{"formula": "rhombohedral Bi1 O2 Rb1", "sg": "#166", "xc": "revPBE+D3(BJ)", "mean electron effective mass [electron masses]": 0.34}